{"compound": "Ca2Ni", "space_group": "Cmcm", "method": "hybrid DFT (HSE06)", "DOS within ~0.2 eV of E_F [states/eV per atom]": 0.528}
{"compound": "Ni2AgIn", "space_group": "P-3m1", "system": "(10-10) surface, 14.6 Å film", "method": "r2SCAN+rVV10", "DOS within ~0.2 eV of E_F [states/eV per atom]": 0.659}
{"compound": "LaRuFeSi2", "space_group": "I-4m2", "method": "PBEsol+SOC", "DOS within ~0.2 eV of E_F [states/eV per atom]": 0.591}
{"compound": "EuHgPb", "space_group": "P6_3mc", "system": "(10-10) slab, 4.3 Å film", "method": "PBEsol+SOC", "remark": "doubtful: the average over energy may be far from the value at the Fermi level itself, and can even change the other way", "DOS within ~0.2 eV of E_F [states/eV per atom]": 1.494}
{"compound": "TiTa2Ge3Si3", "space_group": "C2", "method": "DFT (LDA)", "DOS within ~0.2 eV of E_F [states/eV per atom]": 0.256}
{"compound": "Au2Ga5", "space_group": "C2/c", "system": "(001) slab, 12.3 Å film", "method": "BEEF-vdW", "DOS within ~0.2 eV of E_F [states/eV per atom]": 0.336}
{"compound": "ordered LaP0.2As0.8", "space_group": "Immm", "method": "DFT (LDA)", "DOS within ~0.2 eV of E_F [states/eV per atom]": 0.123}
{"compound": "Li2NbF6", "space_group": "P-31m", "system": "(10-11) slab, 12.5 Å film", "method": "DFT (r2SCAN)", "DOS within ~0.2 eV of E_F [states/eV per atom]": 1.090}